First-principles data

B2 In1 Mn2 [Cmmm] was studied in PBE, where its volume equals 11 Å³/atom.